Simulation summary

Q: What does r2SCAN+rVV10 give for the band of the O-H stretch of weakly hydrogen-bonded OH bonded to Si (2 modes per cell) at the reacting site before the step O-H* + O-HfCl3* → (O)2HfCl2* + HCl (earlier: HfCl4 binds at O-H and loses Cl as HCl) on a-SiO2 surface at a coverage of 4.1 OH/nm² (simulation cell of 1.5 nm²) (remark: such values missed their lab check in r2SCAN+rVV10; one small patch, and a learned potential made the glass)?
A: The harmonic wave number of the lowest-energy mode in the band is 3719 1/cm, the highest harmonic frequency in the band is 3750 1/cm, the harmonic wavenumber for polarization perpendicular to the surface is 3733 1/cm and the ω_harm (E ∥ surface) is 3726 1/cm.

Q: What does r2SCAN+rVV10 give for the band of the scissor of NH2 bonded to Si (3 modes per cell) at the reacting site after the step N-H* + Hf(MeCp)2Me(OMe) → N-Hf(MeCp)2(OMe)* + CH4 on β-Si3N4(0001) functionalized with NH2 at 6.0/nm² and NH at 6.0/nm² (simulation cell of 1.5 nm²) (remark: such values missed their lab check in r2SCAN+rVV10; the product may have lower forms)?
A: The harmonic wave number of the lowest-energy mode in the band is 1520 1/cm and the highest harmonic frequency in the band is 1528 1/cm.

Q: What does r2SCAN+rVV10 give for the band of the antisymmetric Si-H stretch of SiH3 bonded to Si (2 modes per cell) at the reacting site after the step SiH4(g) → SiH3* + H* (at the two atoms of one dimer (bare Si and bare Si)) on clean Si(001)-2×1 (2.4 nm² cell) (remark: the product may have lower forms)?
A: The harmonic wave number of the lowest-energy mode in the band is 2207 1/cm, the highest harmonic frequency in the band is 2220 1/cm, the harmonic wavenumber for polarization perpendicular to the surface is 2220 1/cm and the ω_harm (E ∥ surface) is 2210 1/cm.